Calculated properties

the cleavage of the Ge–Si bond by aqueous OH⁻ in the GeH$_2$(SiH$_3$)-SiH$_3$ cluster model of SiGe (microsolvated by 4 additional H2O, c(etchant) = 1 mol/L, direct path without an adduct) was studied in r²SCAN-D4/SMD//B3LYP-D4 (remark: this method missed its lab check), where its ΔG(separated reactants → reactant complex) at 25 °C equals 28.7 kJ mol⁻¹, its relative free energy of the post-cleavage intermediate carrying a new group on its center (25 °C, sum of isolated reactants set to zero) equals 108.3 kJ mol⁻¹, its Gibbs free energy of the second transition state (H transfer) relative to the separated reactants at 25 °C equals 109.6 kJ mol⁻¹ and its relative free energy of the product complex (PC) at 25 °C, with the sum of the isolated reactants set to zero equals 25.6 kJ mol⁻¹.

the intermediate in the aqueous oxidation of the Si-Ge bond of Si(OH)3-GeH3 (a cluster model of SiGe) by H2O2 with HCl (3 further explicit waters, etchant at 1 mol/L, its parts already together, multistep oxidation; at this point: adduct) was studied in B3LYP-D4/C-PCM, where its interatomic distance r(Si-Ge) for the bond to the departing group equals 2.402 Å.

Within r²SCAN ΔSCF on r²SCAN+rVV10 geometries, a C atom (bonded to H, O and 2 C) of intact adsorbed AlMe2(OiPr) on bare Cu(111) slab (coverage = 0.67/nm2) (remark: its lab check passed, but had no case like this) is found to have a binding energy of the C 1s photoemission line (zero at the Fermi level, calibrated using one measured line) of 286.14 eV.

Within r²SCAN, oxygen-site carbon in corundum (aluminium oxide) (in the q = +4 charge state) (remark: such values missed their lab check; metastable, as the same atoms form a lower defect) is found to have an initial-state O 1s BE shift vs. pristine bulk (one atom, 1.7 Å from defect center) of 4.93 eV, an initial-state O 1s BE shift vs. pristine bulk (one atom, 1.9 Å from defect center) of 4.85 eV, an initial-state O 1s BE shift vs. pristine bulk (one atom, 2.3 Å from defect center) of 2.24 eV, an oxygen 1s initial-state core-level shift (CLS) in binding energy with respect to the pristine crystal, for the one atom with the lower value among 2 inequivalent types 2.6 Å from the center of the defect of 1.75 eV, an O 1s BE shift vs. defect-free bulk in the initial-state approximation (single atom 2.6 Å from the defect centre, higher-valued of 2 environments at this distance) of 2.12 eV and an initial-state O 1s BE shift vs. pristine bulk (one atom, 2.7 Å from defect center) of 1.59 eV.

An In atom (bonded to 5 O at 2.05 to 2.24 Å) in amorphous indium-zinc oxide (1:3 In:Zn) (pristine, quenched model 6) was studied in r²SCAN with semicore states (remark: such values missed their lab check, which had only other elements; a learned potential made the glass; the sign means little, as η is near 1), where its indium-115 quadrupolar coupling C_Q equals 138 MHz.

Within HSE, Zn on Ga's site in beta-Ga2O3 (space group C2/m) (on the Ga site with 4 O neighbours at a mean 1.84 Å, net spin 2 μB at charge +1 and 1 μB at charge 0, in a metastable form at charge 0) is found to have an E(+/0) - E$_{VBM}$ of 0.70 eV and a donor ionization energy (+/0) of 3.51 eV.

Within PBEsol on r²SCAN geometries, one impact of a neutral 75 eV Ar atom on initially bare Si(100), with buckled dimers (p(2×2)), after adding 13.5 F per nm² (incident along the normal, aimed at a point 0.1 Å from the middle of the widest gap between the top atoms, on a line that passes 1.44 Å from F 0.5 Å below the top and 0.89 Å from Si 3.5 Å below the top, slab at 0 K) (remark: not checked against measurements; the slab is thin for this impact; one trajectory, not a mean) is found to have a permanent energy change from the Ar impact (relaxed slab with the Ar and any ejected species at rest, vs. untouched slab and free projectile) of 9.73 eV.

An In atom (bonded to 6 O at 2.11 to 2.31 Å) in amorphous indium-zinc oxide (1:5 In:Zn) (pristine, quenched model 6) was studied in LAK on r²SCAN geometries (remark: such values missed their lab check, which had only other elements; a learned potential made the glass), where its indium-115 quadrupolar coupling C_Q equals 188 MHz.

An O atom (bonded to 1 Ga and 2 Zn; 1.63 Å from the defect) at an O vacancy with one H 2.5 Å away (charge +1; as H on metal; the missing O was bonded to 3 Ga; the metals nearest to the vacant site are Ga at 1.8 Å, Ga at 2.2 Å, Ga at 2.3 Å, Zn at 2.8 Å and Ga at 3.1 Å) in amorphous In-Ga-Zn oxide (In:Ga:Zn = 1:4:1) was studied in LAK on r²SCAN geometries (remark: such values missed their lab check; a learned potential made the glass), where its C_Q (e²qQ/h) of ¹⁷O equals 4.53 MHz.

An oxygen divacancy in alpha-quartz silicon dioxide (space group #154) (total spin moment of 1 μB in the +3 charge state and 0 μB in the +2 charge state, with a metastable structure in the +2 charge state) was studied in HSE (remark: one charge is never the lowest (negative U); an unsure charge correction; one vibration describes it poorly; such barriers missed their lab check, and real ones can be far lower), where its E$_b$ (Marcus), electron capture, q = +3 equals 1.43 eV, its hole capture barrier E$_b$ (classical, CCD, initial charge state q = +2) equals 0.00 eV and its Marcus activation energy for hole capture by the defect in charge state +2 equals 0.02 eV.

Within BEEF-vdW on rev-vdW-DF2 geometries, an ordered monolayer of the carboxylic acid C7HF5O2 (R-COOH → RCOO* + H*, R = pentafluorophenyl, H* on a surface anion) on bare rutile SnO2(110) (remark: not checked against measurements; sensitive to the slab's thickness; a small difference, which magnifies errors) is found to have an energy change per molecule added on taking the packing density from 1.86 to 2.33 per nm² (negative if energy is released) of -2.4 eV and an energy change per molecule added on taking the packing density from 2.33 to 3.11 per nm² (negative if energy is released) of -2.1 eV.

atomic Rh adsorbed on Al/Rh-terminated RhAl(110) precovered with 3.0 Cl per nm² (1.01 nm² cell) was studied in r²SCAN+rVV10//rev-vdW-DF2 (remark: the same calculation in rev-vdW-DF2 missed its lab check on clean surfaces), where its formation energy against Rh(s) equals 1.11 eV and its adsorption energy relative to that on the clean surface (positive = destabilized) equals 0.03 eV.